Simulation summary

tetragonal intermetallic MnNiPd$_2$ [I4/mmm, No. 139]
functional: r2SCAN + SOC
Mn orbital moment for magnetization along [110]: 0.016 μ_B
orbital magnetic moment of manganese with spins along c: 0.014 μ_B

triclinic C$_{15}$H$_{13}$Br$_2$MnN$_3$ [P$\bar{1}$, No. 2]
functional: r2SCAN + SOC
orbital moment per Mn atom for M ∥ [1 0.33 0.22]: 0.009 μ_B
orbital moment per Mn atom for M ∥ [0.26 −0.14 1]: 0.008 μ_B

ZrCoRuSn [F-43m]
functional: r2SCAN + SOC
orbital magnetic moment of ruthenium with spins along c: 0.012 μ_B
μ$_{orb}$ of Ru (spins ∥ a): 0.009 μ_B

tetragonal intermetallic Nb$_3$CrMn$_2$ [P4/mmm, No. 123]
functional: r2SCAN + SOC
orbital magnetic moment of manganese with spins along c: 0.007 μ_B

MnH2Cl4 [C2/m, monoclinic]
functional: r2SCAN + SOC
μ$_{orb}$ of Mn (spins ∥ b): 0.004 μ_B
orbital moment per Mn atom for M ∥ [−0.58 0 1]: 0.005 μ_B

monoclinic intermetallic Fe$_4$Pd$_3$Pt$_2$ [C2/m, No. 12]
functional: r2SCAN + SOC
orbital moment per Pt atom for M ∥ [1 0 −0.29]: 0.110 μ_B

monoclinic intermetallic Zr$_2$TiIn [C2/m, No. 12]
functional: r2SCAN + SOC
μ$_{orb}$ of Ti (spins ∥ b): -0.034 μ_B
μ$_{orb}$ of In (spins ∥ b): 0.002 μ_B
orbital moment per Zr atom for M ∥ [1 0 0.03]: -0.003 μ_B
orbital moment per Ti atom for M ∥ [1 0 0.03]: -0.030 μ_B
orbital moment per In atom for M ∥ [1 0 0.03]: 0.000 μ_B

monoclinic manganese tin fluoride Mn$_2$SnF$_6$ [C2/m, No. 12]
functional: r2SCAN + SOC
orbital moment per Mn atom for M ∥ [1 −0.47 0.93]: 0.002 μ_B
orbital moment per Mn atom for M ∥ [−0.10 0.69 1]: 0.002 μ_B

Y2Ni15Ir2 [R-3m]
functional: r2SCAN + SOC
orbital magnetic moment of yttrium with spins along c: -0.014 μ_B
orbital magnetic moment of iridium with spins along c: 0.076 μ_B
μ$_{orb}$ of Y (spins ∥ a): -0.007 μ_B
μ$_{orb}$ of Ir (spins ∥ a): 0.127 μ_B

TiFe6Ga [Cmmm]
functional: r2SCAN + SOC
orbital magnetic moment of titanium with spins along c: -0.019 μ_B
μ$_{orb}$ of Ti (spins ∥ b): -0.019 μ_B

hexagonal intermetallic CrRu$_3$ [P6$_3$/mmc, No. 194]
functional: r2SCAN + SOC
orbital magnetic moment of ruthenium with spins along c: 0.035 μ_B
μ$_{orb}$ of Ru (spins ∥ a): 0.029 μ_B

tetragonal intermetallic MnPd$_4$Ag$_3$ [I4/mmm, No. 139]
functional: r2SCAN + SOC
orbital magnetic moment of manganese with spins along c: 0.013 μ_B
μ$_{orb}$ of Mn (spins ∥ a): 0.016 μ_B

V3Ni4Si4 [Immm]
functional: r2SCAN + SOC
orbital moment per Ni atom for M ∥ [1 0 −0.31]: 0.004 μ_B

orthorhombic intermetallic TiNiRhPd [Pmmm, No. 47]
functional: r2SCAN + SOC
μ$_{orb}$ of Rh (spins ∥ a): 0.018 μ_B
μ$_{orb}$ of Pd (spins ∥ a): 0.010 μ_B
orbital magnetic moment of titanium with spins along c: -0.004 μ_B
orbital magnetic moment of nickel with spins along c: 0.040 μ_B

tetragonal Rb$_2$MnI$_2$Cl$_4$ [I4/mmm, No. 139]
functional: r2SCAN + SOC
orbital magnetic moment of iodine with spins along c: 0.017 μ_B
μ$_{orb}$ of Mn (spins ∥ a): 0.025 μ_B
μ$_{orb}$ of I (spins ∥ a): 0.080 μ_B

orthorhombic magnesium iron scandium oxide MgFeScO$_4$ [Imma, No. 74]
functional: r2SCAN + SOC
μ$_{orb}$ of Fe (spins ∥ a): 0.016 μ_B
orbital magnetic moment of iron with spins along c: 0.015 μ_B